First-principles data

Au1 Sc1 Se2 (I4₁/amd) by PET-MAD-S 1.6 (machine-learned potential) => volume 22.4 Å³ per atom
CrMoN2 (P-3m1) by rSCAN => density of states within about 0.2 eV of the Fermi level 0.639 states/eV per atom, mean Fermi velocity 4.579 10⁵ m/s
Ga1 H4 Rb1 (I4̄m2) by GGA-PBEsol => volume 16.1 Å³ per atom
Bi1 Cs2 F6 Na1 (Fm3̄m) by DFT-LDA => elastic constant C44 18.19 GPa, Poisson's ratio (Hill average) 0.291, longitudinal speed of sound in a polycrystal 3.647 km/s, transverse speed of sound in a polycrystal 1.980 km/s, elastic Debye temperature 252.0 K
ordered InTe₀.₅Se₀.₅ (R3m) by PBE+D3(BJ) => bulk modulus 25 GPa
Co6 Ta1 V1 (P6̄m2) by rSCAN => density of states within about 0.2 eV of the Fermi level 0.784 states/eV per atom
ordered Sn₀.₂₅Ge₀.₇₅ (P3m1), +3% shear strain between [1-100] and [11-20] by GGA-PBEsol (remark: without LO-TO splitting) => top optical phonon 269 cm⁻¹
ordered EuS₀.₅Te₀.₅ (R3̄m) by PET-OMat-S (machine-learned potential) (remark: without LO-TO splitting) => top optical phonon 193 cm⁻¹
C2 Co3 Mg2 Ni3 (P4̄m2), +3% biaxial strain in the (001) plane by GGA-PBEsol => density of states within about 0.2 eV of the Fermi level 0.684 states/eV per atom
C4 Nb1 Ta2 Ti1 (P2/m), +0.75% biaxial strain in the (001) plane by r²SCAN => density of states within about 0.2 eV of the Fermi level 0.333 states/eV per atom, energy relative to the unstrained cell 2.357 meV/atom, mean in-plane stress, positive in tension 4.628 GPa
Cd4Se3Te (P3m1), +2.4% biaxial strain in the (0001) plane, other dimensions held by HSE => calculated smallest direct gap 0.900 eV
As2 Os1 (Pnnm), on the lattice of CoAs2 by GGA-PBE => mean distance to the nearest neighbour 2.339 Å, mean distance from the Os site to its 6 nearest neighbours 2.394 Å
La3 Mg1 (Pm3̄m) by MACE-MPA-0 (machine-learned potential) => energy of formation -0.02 eV per atom
Na2Li2SSe (R3m) by GGA-PBEsol (remark: without LO-TO splitting) => top optical phonon 303 cm⁻¹
ordered In₀.₇₅Ga₀.₂₅Te₀.₅Se₀.₅ (F222), -1.5% biaxial strain in the (010) plane by MACE-MPA-0 (machine-learned potential) => volume 29.9 Å³ per atom
AuSbV2O7 (C2), +3% biaxial strain in the (001) plane by HSE => calculated smallest direct gap 3.048 eV